1. CoNi2Au3Sn6 (C2/m): DFT-HSE06 density of states within about 0.4 eV of the Fermi level 0.351 states/eV per atom
2. Au₂NiSc₃ (P-3m1): DFT (LDA) density of states within about 0.4 eV of the Fermi level 0.817 states/eV per atom